Calculated properties

| formula | symmetry | case | method | remark | result |
|---|---|---|---|---|---|
| amorphous Al3Zr (a-Al3Zr) | - | liquid-quenched | r²SCAN on PBEsol geometries | a learned potential made the glass | total DOS per atom at the Fermi energy 0.43 states/(eV atom); energy above the I4/mmm crystal 0.251 eV/atom |
| CoSi2 | Fm-3m | free-standing 1.24 nm thick (100) film, 9 atomic layers, both faces Si-terminated, with 7.1 F atoms/nm² adsorbed in an ordered layer on the top face | r²SCAN | - | density of states at the Fermi energy per conductor atom 0.399 states/(eV atom) |
| titanium disilicide (TiSi2) | #70 | H atoms dispersed at random in the lattice interstices, 11.9 defects per 100 lattice sites | r²SCAN on PBEsol geometries | - | g(EF), electronic density of states per atom at the Fermi level 0.19 states/(eV atom) |
| scandium trialuminide (Al3Sc) | #221 | suspended 1.3 nm diameter [100]-oriented nanowire, wire stoichiometry Al24Sc8, 32 atoms in the 1D unit cell | RPBE on rescaled r²SCAN geometries | - | g(EF), electronic density of states per atom at the Fermi level 0.325 states/(eV atom) |
| ditungsten nitride (W2N) | #141 | random distribution of tungsten vacancies, 12.0 defects per 100 lattice sites, i.e. 18% of the W sublattice | r²SCAN on PBEsol geometries | - | g(EF), electronic density of states per atom at the Fermi level 0.39 states/(eV atom) |
| titanium monosilicide (TiSi) | #62 | freestanding 1.09-nm-thick (010)-oriented thin film, 6 monolayers | PBEsol on rescaled r²SCAN geometries | - | g(EF), electronic density of states per atom at the Fermi level 0.592 states/(eV atom) |
| amorphous Os2Al3 | - | melt-quenched | LDA on PBEsol geometries | a learned potential made the glass | total DOS per atom at the Fermi energy 0.45 states/(eV atom); energy above the I4/mmm crystal 0.316 eV/atom |
| titanium nitride (TiN) | #225 | suspended 0.57 nm diameter [110]-oriented nanowire, wire stoichiometry Ti4N4, 8 atoms in the 1D unit cell | PBEsol on rescaled r²SCAN geometries | - | electronic DOS per atom at the Fermi energy (smearing applied, Fermi energy in the bandgap) 0.187 states/(eV atom) |
| cobalt monosilicide (CoSi) | #198 | suspended 0.98 nm diameter [111]-oriented nanowire, wire stoichiometry Co27Si27, 54 atoms in the 1D unit cell | RPBE on rescaled r²SCAN geometries | partly reconstructed from the ideal cut | g(EF), electronic density of states per atom at the Fermi level 0.523 states/(eV atom) |
| tantalum nitride (TaN) | #187 | suspended 0.87 nm diameter [0001]-oriented nanowire, wire stoichiometry Ta8N8, 16 atoms in the 1D unit cell | PBEsol on rescaled r²SCAN geometries | - | g(EF), electronic density of states per atom at the Fermi level 0.571 states/(eV atom) |
| Al3Nb | I4/mmm | randomly placed Al atoms on Nb sites, D022 structure, 6.2 per 100 lattice sites, or 25% of the Nb sites | LDA on PBEsol geometries | - | g(EF), electronic density of states per atom at the Fermi level 0.29 states/(eV atom) |
| nickel disilicide (NiSi2) | #225 | suspended 1.34 nm diameter [110]-oriented nanowire, wire stoichiometry Ni14Si27, 41 atoms in the 1D unit cell | RPBE on rescaled r²SCAN geometries | - | g(EF), electronic density of states per atom at the Fermi level 0.191 states/(eV atom) |
| tungsten (W) | #229 | suspended 0.47 nm diameter [111]-oriented nanowire, 3 atoms in one repeat length | r²SCAN | magnetic here, unlike the bulk, perhaps spuriously; functionals differ widely on its moments; another spin state competes | g(EF), electronic density of states per atom at the Fermi level 0.916 states/(eV atom) |
| PtAl | P213 | free-standing 0.95 nm diameter [100] nanowire, 24 atoms per repeat, as Al12Pt12 | PBEsol on rescaled r²SCAN geometries | - | g(EF), electronic density of states per atom at the Fermi level 0.441 states/(eV atom) |
| molybdenum disilicide (MoSi2) | #139 | freestanding 1.17-nm-thick (001)-oriented thin film, 9-atomic-layer slab, Si-terminated on both sides, unrelaxed spacing of 1.29 Å to the subsurface Mo layer, ordered F adlayer of 9.7 atoms/nm² on the top surface | RPBE on rescaled r²SCAN geometries | - | density of states at the Fermi energy per conductor atom 0.305 states/(eV atom) |
| IrAl | #221 | freestanding 0.64-nm-thick (110)-oriented thin film, 3 layers of atoms, upper face decorated with ordered nitrogen adatoms at an areal density of 7.9 nm⁻² | PBEsol on rescaled r²SCAN geometries | - | density of states at the Fermi energy per conductor atom 0.718 states/(eV atom) |